crystal & space group & functional & electrical resistivity at 300 K [micro-ohm cm] & observed \\
\hline
MgCu2 & Fd-3m & r²SCAN & 4.7 & resistivity 5.24 μΩ cm (298 K, printed as conductivity) \\
Hf4SiC2 & Cmcm & r²SCAN & 34.2 & - \\
zirconium digermanide & Cmcm & GGA-PBEsol & 27.6 & resistivity 41.5 μΩ cm \\
BaNb7O9 & P4/mmm & GGA-PBEsol & 33.7 & - \\
LaCu9Ga2 & I4_1/amd & r²SCAN & 30.7 & - \\
Sr3Mg3Hg8 & Immm & r²SCAN & 43.6 & - \\
BaMg2Pb2 & P4/nmm & r²SCAN & 23.2 & - \\
Hf3CAs & Cmcm & r²SCAN & 32.5 & - \\
inverse perovskite Sc3InN & - & r²SCAN & 21.5 & - \\
Ca3PtZn2 & Pnma & r²SCAN & 51.4 & - \\
K2AgAu & Cmcm & r²SCAN & 27.8 & - \\
V3WAl2C2 & P3m1 & r²SCAN & 20.1 & - \\
La5Pd2Al3 & Cmcm & r²SCAN & 252.3 & - \\
HoCuGe & P6_3mc & r²SCAN & 35.1 & - \\
Ti2GaN MAX phase & - & r²SCAN & 21.9 & - \\
CaRhCu & Imma & r²SCAN & 30.5 & - \\